Calculated properties

## bare TiN(100) compared with a-Si3N4 terminated by 4.3 NH2 and 4.3 NH groups per nm², initial uptake of SiH2I2 with no inhibitor, under 10 Pa of precursor
transition-state theory on optB88-vdW//r2SCAN+rVV10 (no better than guessing on published processes) results
remark: r2SCAN+rVV10 missed its lab check on sticking probabilities; first steps on ideal surfaces, not a film's selectivity; one patch of a glass that a learned potential made; the slab has a lower form; this approach missed its lab check on selectivity; uptake on TiN(100) may be too high
log10 of the uptake rate on TiN(100) over that on Si3N4 at 250 °C: 1.0
log10 of the uptake rate on TiN(100) over that on Si3N4 at 400 °C: 2.1